Relaxed structures from a DFT study of these cases:
- bis(tert-butylimido)bis(dimethylamido)molybdenum adsorbed on bare cubic TaN(100), distorted
- the reaction Mo(NtBu)2(NMe2)2 → Mo(NtBu)2(NMe2)* + NMe2* (Mo(NtBu)2(NMe2)2 = bis(tert-butylimido)bis(dimethylamido)molybdenum) on bare cubic TaN(100), distorted
- the reaction Mo(NtBu)2(NMe2)2 → Mo(NtBu)(NMe2)2* + NtBu* (Mo(NtBu)2(NMe2)2 = bis(tert-butylimido)bis(dimethylamido)molybdenum) on bare cubic TaN(100), distorted

They can include metastable forms and reference structures, such as a clean host or a free molecule. Learned potentials proposed many of the starting structures, and made any amorphous part.

A slab (C12H30MoN52Ta48), relaxed in r2SCAN+rVV10 with the first 32 atoms held:
143
Lattice="12.4087 0 0 0 12.4087 0 0 0 27.5" pbc="T T F"
N 0 0 6
N 3.102 0 6
N 6.204 0 6
N 9.306 0 6
Ta 1.551 1.551 6
Ta 4.653 1.551 6
Ta 7.755 1.551 6
Ta 10.858 1.551 6
N 0 3.102 6
N 3.102 3.102 6
N 6.204 3.102 6
N 9.306 3.102 6
Ta 1.551 4.653 6
Ta 4.653 4.653 6
Ta 7.755 4.653 6
Ta 10.858 4.653 6
N 0 6.204 6
N 3.102 6.204 6
N 6.204 6.204 6
N 9.306 6.204 6
Ta 1.551 7.755 6
Ta 4.653 7.755 6
Ta 7.755 7.755 6
Ta 10.858 7.755 6
N 0 9.306 6
N 3.102 9.306 6
N 6.204 9.306 6
N 9.306 9.306 6
Ta 1.551 10.858 6
Ta 4.653 10.858 6
Ta 7.755 10.858 6
Ta 10.858 10.858 6
N 1.573 7.957 8.043
Ta 2.909 0.004 8.125
N 4.598 1.38 8.1
N 10.776 1.383 8.092
N 1.55 1.733 8.125
N 7.754 1.73 8.108
Ta 9.465 3.143 8.147
N 7.725 4.467 8.128
N 4.604 4.823 8.088
N 10.94 4.822 8.062
Ta 2.882 6.186 8.097
N 4.591 7.563 8.097
N 10.849 7.567 8.106
N 7.813 7.872 8.139
Ta 9.492 9.277 8.139
N 7.762 10.641 8.138
N 1.56 10.672 8.117
N 4.603 11.007 8.103
N 10.803 11.021 8.094
Ta 9.105 12.392 8.144
Ta 0.074 0.003 8.195
Ta 3.243 3.114 8.172
Ta 6.045 3.094 8.202
Ta 12.246 3.106 8.222
N 1.514 4.487 8.178
Ta 9.221 6.125 8.177
Ta 6.281 6.196 8.208
Ta 3.285 9.292 8.154
Ta 6.072 9.271 8.197
Ta 12.25 9.288 8.225
Ta 6.266 12.388 8.2
Ta 0.183 6.241 8.303
Ta 4.748 1.442 10.216
Ta 7.616 1.432 10.216
Ta 10.935 1.414 10.212
Ta 1.397 1.46 10.231
Ta 4.741 4.688 10.202
Ta 7.565 4.71 10.233
Ta 7.626 7.608 10.239
Ta 4.799 7.695 10.205
Ta 4.769 10.9 10.217
Ta 7.63 10.929 10.232
Ta 1.416 11.005 10.227
Ta 10.959 10.97 10.206
N 9.181 2.975 10.288
N 3.085 3.112 10.324
N 3.16 6.19 10.312
Ta 1.525 7.671 10.313
N 3.125 9.274 10.297
N 9.321 9.301 10.323
N 0.006 3.112 10.449
Ta 10.682 4.472 10.38
N 9.243 6.177 10.407
Ta 10.968 7.847 10.377
N 3.075 12.406 10.419
N 9.265 12.38 10.446
N 12.198 6.083 10.496
N 0.069 9.385 10.462
N 6.193 3.054 10.573
Ta 1.499 4.769 10.63
N 6.249 9.29 10.566
N 6.155 6.191 10.927
N 6.171 12.379 10.896
N 12.395 0.001 10.985
N 10.396 4.192 12.449
Mo 0.53 6.732 12.541
H 2.461 10.067 12.537
H 2.45 2.382 12.639
H 4.184 4.082 12.641
N 1.488 4.917 12.581
H 8.413 4.959 12.559
N 11.041 7.927 12.575
H 12.025 9.793 12.718
H 10.731 2.109 12.758
H 8.553 3.192 12.784
H 12.168 3.168 12.855
C 9.048 4.161 12.979
H 9.838 6.265 12.982
H 10.257 9.847 12.975
C 11.112 3.117 13.086
H 8.987 7.828 13.095
H 4.073 8.156 13.073
H 3.851 5.739 13.213
C 11.181 9.269 13.153
C 9.931 7.293 13.292
C 3.757 4.684 13.459
C 2.201 2.761 13.635
N 1.474 7.781 13.576
C 2.215 10.132 13.602
C 2.284 4.295 13.661
H 1.215 10.547 13.724
H 1.217 2.394 13.926
H 9.037 4.318 14.067
C 3.794 8.279 14.126
H 2.926 10.819 14.068
H 10.977 3.127 14.177
C 2.336 8.738 14.231
H 11.33 9.209 14.237
H 2.932 2.345 14.334
H 4.358 4.466 14.347
H 10.111 7.323 14.374
H 3.945 7.329 14.638
H 4.46 9.024 14.567
C 1.802 4.772 15.032
H 0.735 4.564 15.144
H 1.947 5.845 15.139
C 1.921 8.811 15.707
H 2.343 4.253 15.827
H 0.883 9.133 15.793
H 2.02 7.836 16.186
H 2.553 9.526 16.239

A slab (C12H30MoN52Ta48), relaxed in r2SCAN+rVV10 with the first 32 atoms held:
143
Lattice="12.4087 0 0 0 12.4087 0 0 0 27.5" pbc="T T F"
N 0 0 6
N 3.102 0 6
N 6.204 0 6
N 9.306 0 6
Ta 1.551 1.551 6
Ta 4.653 1.551 6
Ta 7.755 1.551 6
Ta 10.858 1.551 6
N 0 3.102 6
N 3.102 3.102 6
N 6.204 3.102 6
N 9.306 3.102 6
Ta 1.551 4.653 6
Ta 4.653 4.653 6
Ta 7.755 4.653 6
Ta 10.858 4.653 6
N 0 6.204 6
N 3.102 6.204 6
N 6.204 6.204 6
N 9.306 6.204 6
Ta 1.551 7.755 6
Ta 4.653 7.755 6
Ta 7.755 7.755 6
Ta 10.858 7.755 6
N 0 9.306 6
N 3.102 9.306 6
N 6.204 9.306 6
N 9.306 9.306 6
Ta 1.551 10.858 6
Ta 4.653 10.858 6
Ta 7.755 10.858 6
Ta 10.858 10.858 6
Ta 6.393 0.029 8.081
N 10.865 1.363 8.114
N 1.573 1.744 8.088
Ta 3.325 3.072 8.133
Ta 6.053 3.113 8.14
Ta 9.444 3.069 8.133
N 1.586 4.456 8.089
N 7.791 4.485 8.124
N 4.592 4.838 8.08
N 10.826 4.822 8.132
Ta 9.152 6.216 8.118
N 4.615 7.597 8.12
N 10.842 7.586 8.145
N 1.622 7.948 8.104
N 7.755 7.939 8.148
Ta 9.458 9.306 8.119
N 1.62 10.704 8.104
N 7.767 10.689 8.087
N 10.863 11.029 8.139
N 4.656 11.081 8.103
Ta 9.136 12.403 8.136
Ta 2.954 0.04 8.157
N 4.696 1.396 8.214
N 7.768 1.714 8.17
Ta 12.301 3.106 8.22
Ta 0.131 6.207 8.188
Ta 2.888 6.202 8.158
Ta 6.289 6.213 8.22
Ta 3.326 9.339 8.158
Ta 12.336 9.311 8.211
Ta 0.159 12.405 8.2
Ta 6.082 9.353 8.271
Ta 1.437 1.607 10.192
Ta 10.977 1.662 10.208
Ta 1.435 4.645 10.195
Ta 10.969 4.586 10.223
Ta 4.776 4.744 10.188
Ta 7.638 4.773 10.22
Ta 4.776 7.627 10.245
Ta 1.451 7.848 10.224
Ta 11.001 7.879 10.243
Ta 1.435 10.779 10.219
Ta 4.76 10.808 10.242
Ta 11.023 10.763 10.231
N 3.051 0.017 10.331
N 9.344 0.012 10.301
N 3.118 3.114 10.298
Ta 7.625 7.598 10.257
Ta 7.747 10.825 10.347
N 6.239 0.006 10.358
N 6.21 3.085 10.392
N 9.303 3.108 10.366
N 3.059 6.201 10.392
N 9.305 6.201 10.365
N 3.145 9.297 10.415
N 9.326 9.294 10.355
N 6.224 9.223 10.54
N 12.384 0.004 10.566
Ta 7.729 1.504 10.62
N 12.374 6.229 10.575
Ta 4.664 1.463 10.682
N 0.03 3.136 10.815
N 0.039 9.31 10.947
N 6.188 6.172 10.977
Mo 6 0.176 12.547
N 7.652 1.42 12.544
H 1.82 2.143 12.525
H 3.299 4.004 12.51
N 7.813 10.779 12.5
N 4.55 1.562 12.636
H 8.078 8.669 12.643
H 9.412 12.133 12.715
H 9.965 2.871 12.771
H 9.886 10.413 12.795
H 7.912 4.14 12.882
H 3.216 11.301 12.904
H 6.419 9.248 12.952
C 7.47 9.485 13.092
C 9.108 11.154 13.067
H 2.162 0.624 13.401
C 2.232 1.708 13.446
C 3.674 3.721 13.496
C 3.677 2.192 13.647
H 6.439 3.469 13.595
H 4.669 4.147 13.629
H 10.183 1.351 13.667
C 8.15 2.157 13.721
C 9.673 2.316 13.665
C 7.517 3.55 13.719
H 3.666 9.815 13.756
C 3.712 10.915 13.796
N 5.083 11.371 13.86
H 1.584 2.07 14.25
H 3.016 4.169 14.245
H 7.706 9.468 14.159
H 9.073 11.159 14.165
H 10.019 2.88 14.536
H 7.74 4.096 14.639
H 3.134 11.23 14.68
H 6.722 1.181 15.043
C 7.786 1.42 15.011
H 8.349 0.491 15.092
C 4.11 1.865 15.078
C 5.707 10.893 15.071
H 6.765 11.152 15.1
H 4.178 0.79 15.235
H 5.608 9.804 15.187
H 5.08 2.313 15.294
H 3.389 2.28 15.786
H 8.019 2.038 15.881
H 5.231 11.353 15.953

A slab (C12H30MoN52Ta48), relaxed in r2SCAN+rVV10 with the first 32 atoms held:
143
Lattice="12.4087 0 0 0 12.4087 0 0 0 27.5" pbc="T T F"
N 0 0 6
N 3.102 0 6
N 6.204 0 6
N 9.306 0 6
Ta 1.551 1.551 6
Ta 4.653 1.551 6
Ta 7.755 1.551 6
Ta 10.858 1.551 6
N 0 3.102 6
N 3.102 3.102 6
N 6.204 3.102 6
N 9.306 3.102 6
Ta 1.551 4.653 6
Ta 4.653 4.653 6
Ta 7.755 4.653 6
Ta 10.858 4.653 6
N 0 6.204 6
N 3.102 6.204 6
N 6.204 6.204 6
N 9.306 6.204 6
Ta 1.551 7.755 6
Ta 4.653 7.755 6
Ta 7.755 7.755 6
Ta 10.858 7.755 6
N 0 9.306 6
N 3.102 9.306 6
N 6.204 9.306 6
N 9.306 9.306 6
Ta 1.551 10.858 6
Ta 4.653 10.858 6
Ta 7.755 10.858 6
Ta 10.858 10.858 6
Ta 9.103 0.011 8.138
N 4.664 1.351 8.094
N 10.808 1.403 8.108
N 1.587 1.755 8.104
Ta 6.036 3.104 8.129
Ta 9.386 3.117 8.133
N 1.592 4.455 8.112
N 4.666 4.848 8.076
N 10.828 4.819 8.101
Ta 9.113 6.189 8.135
N 4.607 7.568 8.111
N 10.852 7.559 8.116
N 1.604 7.907 8.094
N 7.829 7.942 8.095
N 1.6 10.71 8.098
N 7.829 10.663 8.08
N 4.6 11.048 8.129
N 10.848 11.059 8.115
Ta 6.368 12.367 8.148
Ta 0.132 0.025 8.165
Ta 2.912 0.025 8.16
N 7.712 1.689 8.21
Ta 12.31 3.104 8.211
N 7.701 4.511 8.203
Ta 0.145 6.187 8.172
Ta 2.926 6.174 8.173
Ta 6.363 6.236 8.155
Ta 3.291 9.308 8.157
Ta 6.131 9.315 8.198
Ta 9.51 9.311 8.196
Ta 12.329 9.308 8.185
Ta 3.291 3.117 8.278
Ta 1.449 1.618 10.215
Ta 4.551 1.593 10.186
Ta 10.989 1.633 10.211
Ta 1.436 4.574 10.226
Ta 10.977 4.579 10.197
Ta 1.429 7.84 10.217
Ta 10.975 7.848 10.22
Ta 4.77 7.882 10.217
Ta 7.65 7.9 10.204
Ta 4.758 10.731 10.23
Ta 1.433 10.78 10.218
Ta 7.647 10.786 10.214
Ta 10.978 10.758 10.222
N 9.294 0.019 10.281
Ta 4.604 4.573 10.335
N 3.088 6.216 10.347
N 9.335 6.247 10.261
N 6.176 0.035 10.351
N 6.126 3.04 10.441
N 9.373 3.086 10.393
N 6.206 6.212 10.385
N 3.109 9.304 10.446
N 3.08 12.385 10.38
N 3.006 3.085 10.535
Ta 7.734 4.578 10.548
N 9.337 9.316 10.473
N 12.382 0.001 10.551
N 12.387 6.203 10.552
Ta 7.76 1.678 10.687
N 0.005 3.094 10.899
N 0.004 9.31 10.909
N 6.186 9.297 10.961
H 7.081 11.157 12.424
N 4.701 4.422 12.548
H 8.841 11.626 12.541
N 7.511 1.576 12.605
N 8.29 4.827 12.604
H 10.41 4.924 12.657
H 5.191 6.481 12.682
H 9.715 3.278 12.825
Mo 6.693 3.468 12.836
H 7.169 6.605 12.82
H 8.939 6.819 12.83
H 3.926 2.485 12.951
H 3.495 6.099 13.013
H 2.735 3.781 13.066
C 9.58 4.323 13.088
C 7.885 11.555 13.064
C 4.527 5.753 13.154
C 8.111 6.174 13.159
C 3.786 3.525 13.267
H 5.352 0.122 13.374
C 7.464 0.511 13.63
H 7.989 10.824 13.869
C 6.044 0.377 14.185
H 9.658 4.434 14.171
H 4.749 5.724 14.22
H 9.479 0.865 14.325
H 3.977 3.58 14.344
H 8.1 6.147 14.251
H 5.72 1.312 14.641
N 6.611 3.729 14.619
C 8.464 0.862 14.731
H 5.996 11.992 14.936
H 8.243 1.854 15.116
H 8.419 0.14 15.55
H 6.347 6.194 15.746
C 6.792 4.073 16.012
H 8.676 5.182 15.96
H 8.882 3.433 16.14
H 4.948 5.213 16.22
C 8.261 4.284 16.419
C 6.02 5.356 16.363
H 5.169 2.752 16.593
H 6.766 2.006 16.723
C 6.21 2.932 16.867
H 6.189 5.614 17.411
H 8.327 4.409 17.503
H 6.249 3.196 17.927

A slab (C12H30MoN52Ta48), relaxed in r2SCAN+rVV10 with the first 32 atoms held:
143
Lattice="12.4087 0 0 0 12.4087 0 0 0 27.5" pbc="T T F"
N 0 0 6
N 3.102 0 6
N 6.204 0 6
N 9.306 0 6
Ta 1.551 1.551 6
Ta 4.653 1.551 6
Ta 7.755 1.551 6
Ta 10.858 1.551 6
N 0 3.102 6
N 3.102 3.102 6
N 6.204 3.102 6
N 9.306 3.102 6
Ta 1.551 4.653 6
Ta 4.653 4.653 6
Ta 7.755 4.653 6
Ta 10.858 4.653 6
N 0 6.204 6
N 3.102 6.204 6
N 6.204 6.204 6
N 9.306 6.204 6
Ta 1.551 7.755 6
Ta 4.653 7.755 6
Ta 7.755 7.755 6
Ta 10.858 7.755 6
N 0 9.306 6
N 3.102 9.306 6
N 6.204 9.306 6
N 9.306 9.306 6
Ta 1.551 10.858 6
Ta 4.653 10.858 6
Ta 7.755 10.858 6
Ta 10.858 10.858 6
N 4.565 1.365 8.101
N 10.781 1.449 8.126
N 7.788 1.734 8.136
N 1.597 1.763 8.106
N 1.57 4.484 8.095
N 7.642 4.513 8.078
N 10.985 4.827 8.083
N 4.699 4.857 8.067
N 4.695 7.534 8.055
N 10.847 7.58 8.122
N 7.799 7.847 8.072
N 1.622 7.948 8.095
Ta 9.453 9.304 8.118
N 1.594 10.685 8.099
N 7.756 10.665 8.141
N 4.595 11.026 8.105
N 10.841 11.044 8.143
Ta 9.138 12.396 8.103
Ta 0.118 0.033 8.179
Ta 2.867 0.017 8.151
Ta 6.029 3.104 8.229
Ta 3.309 3.152 8.173
Ta 9.384 3.242 8.156
Ta 9.21 6.101 8.153
Ta 0.194 6.23 8.193
Ta 2.961 6.194 8.177
Ta 3.334 9.259 8.15
Ta 6.074 9.251 8.238
Ta 12.326 9.316 8.209
Ta 6.279 12.4 8.203
Ta 12.319 3.107 8.263
Ta 6.369 6.207 8.414
Ta 4.773 1.42 10.217
Ta 7.616 1.42 10.237
Ta 1.442 1.607 10.214
Ta 10.958 1.629 10.212
Ta 1.419 4.621 10.206
Ta 10.896 4.572 10.215
Ta 1.401 7.861 10.212
Ta 10.975 7.887 10.226
Ta 1.413 10.78 10.217
Ta 10.973 10.753 10.236
Ta 4.786 10.954 10.228
Ta 7.635 10.979 10.24
N 9.301 0 10.345
N 9.275 3.039 10.348
Ta 4.683 4.542 10.325
N 3.053 6.224 10.325
Ta 4.63 7.871 10.34
N 3.088 9.391 10.341
N 3.091 3.04 10.392
Ta 7.777 4.748 10.424
N 9.4 6.273 10.352
Ta 7.646 7.624 10.409
N 9.32 9.322 10.359
N 3.057 12.399 10.353
N 6.261 3.059 10.492
N 12.394 6.218 10.526
N 6.279 9.333 10.496
N 12.362 0.007 10.554
N 6.049 6.185 10.585
N 0.016 3.101 10.789
N 12.405 9.327 10.952
N 6.2 12.406 10.983
H 10.127 3.451 12.347
H 10.754 5.185 12.348
H 2.459 7.377 12.427
N 7.884 5.118 12.547
N 4.488 8.044 12.483
N 4.706 4.558 12.554
H 2.898 5.645 12.656
H 4.672 10.161 12.685
Mo 6.289 6.119 12.785
H 6.194 3.084 12.905
C 10.281 4.363 12.92
H 6.182 9.229 12.935
H 4.515 2.503 13.024
H 2.752 3.918 13.025
C 3.118 8.04 13.002
H 2.681 9.048 12.961
C 3.384 4.811 13.144
C 5.107 9.211 13.093
C 5.196 3.347 13.235
C 8.971 4.864 13.534
H 9.69 6.899 13.555
H 11.005 4.137 13.705
H 8.349 2.832 13.955
H 3.068 7.694 14.039
H 3.468 5.023 14.216
H 4.904 9.249 14.168
H 5.203 3.497 14.322
C 9.344 6.151 14.275
C 8.487 3.773 14.496
N 6.256 6.573 14.483
H 8.49 6.564 14.795
H 7.539 4.056 14.943
H 10.147 5.951 14.989
H 9.221 3.607 15.289
H 6.566 9.041 15.525
H 4.227 8.038 15.692
H 4.029 6.296 15.947
C 6.103 6.943 15.873
H 7.96 8.082 16.021
C 4.625 7.17 16.215
C 6.891 8.227 16.172
H 6.073 4.885 16.572
H 7.684 5.621 16.599
C 6.624 5.807 16.767
H 6.73 8.522 17.212
H 4.519 7.344 17.288
H 6.485 6.076 17.817

A slab (C12H30MoN52Ta48), relaxed in r2SCAN+rVV10 with the first 32 atoms held:
143
Lattice="12.4087 0 0 0 12.4087 0 0 0 27.5" pbc="T T F"
N 0 0 6
N 3.102 0 6
N 6.204 0 6
N 9.306 0 6
Ta 1.551 1.551 6
Ta 4.653 1.551 6
Ta 7.755 1.551 6
Ta 10.858 1.551 6
N 0 3.102 6
N 3.102 3.102 6
N 6.204 3.102 6
N 9.306 3.102 6
Ta 1.551 4.653 6
Ta 4.653 4.653 6
Ta 7.755 4.653 6
Ta 10.858 4.653 6
N 0 6.204 6
N 3.102 6.204 6
N 6.204 6.204 6
N 9.306 6.204 6
Ta 1.551 7.755 6
Ta 4.653 7.755 6
Ta 7.755 7.755 6
Ta 10.858 7.755 6
N 0 9.306 6
N 3.102 9.306 6
N 6.204 9.306 6
N 9.306 9.306 6
Ta 1.551 10.858 6
Ta 4.653 10.858 6
Ta 7.755 10.858 6
Ta 10.858 10.858 6
N 7.793 10.756 8.029
Ta 9.174 0.088 8.146
N 4.629 1.384 8.113
N 10.924 1.379 8.126
N 1.603 1.731 8.097
Ta 9.386 2.998 8.132
Ta 3.323 3.116 8.149
N 1.592 4.476 8.085
N 7.78 4.481 8.125
N 10.813 4.768 8.132
N 4.583 4.876 8.092
Ta 9.152 6.21 8.12
N 4.6 7.607 8.1
N 10.849 7.566 8.141
N 7.795 7.949 8.134
N 1.575 7.951 8.095
Ta 9.494 9.298 8.093
N 1.573 10.656 8.085
N 10.857 11.046 8.132
Ta 2.943 12.392 8.145
N 7.664 1.686 8.169
Ta 6.037 3.11 8.16
Ta 12.331 3.094 8.242
Ta 0.14 6.199 8.194
Ta 2.878 6.219 8.161
Ta 6.286 6.221 8.213
Ta 12.309 9.31 8.237
Ta 3.326 9.351 8.153
Ta 6.064 9.35 8.151
N 4.638 11.019 8.219
Ta 0.179 12.403 8.219
Ta 6.24 0.01 8.38
Ta 1.405 1.623 10.215
Ta 10.94 1.646 10.227
Ta 10.944 4.549 10.221
Ta 1.386 4.607 10.204
Ta 4.759 4.792 10.207
Ta 7.62 4.78 10.22
Ta 7.634 7.606 10.236
Ta 4.793 7.668 10.209
Ta 1.438 7.779 10.201
Ta 10.969 7.861 10.229
Ta 1.491 10.837 10.204
Ta 11.008 10.778 10.226
Ta 7.806 10.855 10.221
N 3.048 0.013 10.329
N 9.397 0.008 10.324
N 9.274 3.09 10.343
N 3.051 3.186 10.283
N 3.162 9.334 10.299
N 9.345 9.279 10.344
N 6.242 3.152 10.416
N 3.057 6.225 10.384
N 9.302 6.202 10.364
N 6.226 9.294 10.433
Ta 4.639 1.606 10.471
N 12.379 0.006 10.576
Ta 7.558 1.412 10.555
N 12.344 6.208 10.571
Ta 4.808 11.061 10.74
N 0.043 9.293 10.801
N 12.403 3.115 10.872
N 6.203 6.218 10.977
N 6.902 11.869 11.519
H 1.863 10.002 12.348
H 3.322 4.35 12.386
N 4.57 1.812 12.495
H 3.732 8.552 12.649
N 7.676 1.718 12.711
H 1.902 2.349 12.667
N 4.468 11.152 12.682
Mo 5.753 0.308 12.794
H 9.798 1.615 12.822
H 8.476 3.687 12.812
H 1.951 11.743 12.828
H 6.697 3.567 12.862
H 8.953 0.056 13.007
H 4.966 4.435 13.086
C 8.903 1.117 13.244
C 7.621 3.094 13.184
C 2.099 10.71 13.152
C 3.939 4.096 13.252
C 3.878 2.589 13.538
C 2.41 2.162 13.62
H 6.747 9.989 13.551
C 3.551 10.483 13.616
C 3.832 8.974 13.654
H 2.325 1.105 13.864
H 1.375 10.493 13.942
H 4.839 8.774 14.021
H 3.546 4.667 14.098
H 8.964 1.247 14.329
H 7.671 3.137 14.281
H 3.116 8.462 14.303
H 1.874 2.741 14.377
N 6.659 11.893 14.424
H 8.165 10.426 14.522
C 7.067 10.509 14.454
C 4.536 2.351 14.902
H 5.537 2.782 14.923
C 3.66 11.027 15.046
H 4.611 1.285 15.133
H 3.356 12.074 15.088
H 6.657 9.975 15.328
H 4.676 10.949 15.423
H 7.004 1.245 15.517
C 7.072 0.163 15.626
H 3.948 2.817 15.696
H 2.992 10.463 15.701
H 8.107 12.32 15.903
H 6.438 12.287 16.485

A slab (C12H30MoN52Ta48), relaxed in r2SCAN+rVV10 with the first 32 atoms held:
143
Lattice="12.4087 0 0 0 12.4087 0 0 0 27.5" pbc="T T F"
N 0 0 6
N 3.102 0 6
N 6.204 0 6
N 9.306 0 6
Ta 1.551 1.551 6
Ta 4.653 1.551 6
Ta 7.755 1.551 6
Ta 10.858 1.551 6
N 0 3.102 6
N 3.102 3.102 6
N 6.204 3.102 6
N 9.306 3.102 6
Ta 1.551 4.653 6
Ta 4.653 4.653 6
Ta 7.755 4.653 6
Ta 10.858 4.653 6
N 0 6.204 6
N 3.102 6.204 6
N 6.204 6.204 6
N 9.306 6.204 6
Ta 1.551 7.755 6
Ta 4.653 7.755 6
Ta 7.755 7.755 6
Ta 10.858 7.755 6
N 0 9.306 6
N 3.102 9.306 6
N 6.204 9.306 6
N 9.306 9.306 6
Ta 1.551 10.858 6
Ta 4.653 10.858 6
Ta 7.755 10.858 6
Ta 10.858 10.858 6
N 7.8 4.469 8.047
Ta 9.157 0.031 8.121
N 10.879 1.349 8.143
N 4.603 1.391 8.107
N 1.594 1.723 8.1
Ta 9.452 3.043 8.123
N 1.597 4.481 8.101
N 10.819 4.801 8.14
N 4.657 4.857 8.056
Ta 6.376 6.221 8.133
Ta 9.133 6.223 8.126
N 10.873 7.554 8.11
N 1.589 7.924 8.094
Ta 9.42 9.24 8.13
Ta 3.329 9.291 8.139
Ta 6.048 9.325 8.143
N 1.589 10.639 8.094
N 7.797 10.703 8.116
N 10.808 10.996 8.129
N 4.591 11.053 8.09
Ta 6.283 0.014 8.221
N 7.723 1.728 8.151
Ta 3.302 3.136 8.176
Ta 12.319 3.097 8.218
Ta 0.152 6.184 8.203
Ta 2.953 6.207 8.154
N 4.679 7.593 8.154
N 7.727 7.916 8.215
Ta 12.307 9.292 8.217
Ta 0.137 12.384 8.179
Ta 2.881 12.397 8.16
Ta 6.051 3.151 8.267
Ta 4.781 1.443 10.244
Ta 1.428 1.629 10.224
Ta 10.971 1.656 10.24
Ta 10.989 4.531 10.239
Ta 1.401 4.56 10.221
Ta 1.409 7.789 10.198
Ta 10.945 7.856 10.202
Ta 1.452 10.804 10.197
Ta 11 10.777 10.218
Ta 4.779 10.981 10.201
Ta 7.637 10.991 10.213
Ta 7.626 1.436 10.256
Ta 4.622 4.52 10.317
Ta 7.65 4.822 10.265
N 3.052 6.211 10.324
N 9.354 6.221 10.31
N 3.128 9.309 10.34
N 9.321 9.327 10.339
N 9.309 0 10.359
N 3.083 3.031 10.409
N 9.313 3.116 10.36
N 6.053 6.227 10.39
N 6.216 9.31 10.397
N 3.063 12.399 10.384
N 6.284 3.084 10.506
N 12.37 6.189 10.557
Ta 4.65 7.734 10.622
N 12.382 12.407 10.566
Ta 7.734 7.686 10.688
N 0.034 9.31 10.83
N 0 3.084 10.949
N 6.208 12.399 10.983
N 4.651 4.491 12.49
N 4.742 7.606 12.532
H 9.113 10.245 12.537
H 4.456 2.367 12.609
Mo 6.443 6.371 12.559
N 7.855 7.78 12.648
H 10.57 8.364 12.575
H 3.028 5.808 12.737
H 2.401 9.009 12.742
H 2.587 4.078 12.814
H 6.098 3.005 12.91
H 4.433 10.314 12.87
H 9.233 5.151 12.969
C 5.04 3.206 13.06
C 3.355 4.831 13.078
H 10.245 6.89 13.521
C 10.152 7.973 13.512
C 8.677 9.963 13.497
H 2.215 7.469 13.612
C 2.696 8.449 13.632
H 5.904 9.683 13.626
H 7.665 10.365 13.553
C 4.222 8.328 13.708
C 8.696 8.436 13.669
C 4.821 9.736 13.719
H 8.777 3.656 13.8
C 8.725 4.755 13.85
N 7.349 5.2 13.894
H 4.81 3.155 14.129
H 3.405 4.836 14.176
H 10.778 8.388 14.307
H 9.268 10.436 14.286
H 2.32 8.989 14.505
H 4.56 10.278 14.631
H 9.284 5.067 14.748
H 5.652 7.375 15.047
C 4.584 7.593 15
C 6.699 4.701 15.083
H 5.634 4.93 15.075
H 4.038 6.653 15.068
C 8.236 8.124 15.096
H 6.826 3.615 15.197
H 8.171 7.051 15.265
H 7.259 8.569 15.287
H 8.94 8.553 15.812
H 4.326 8.202 15.87
H 7.132 5.172 15.981
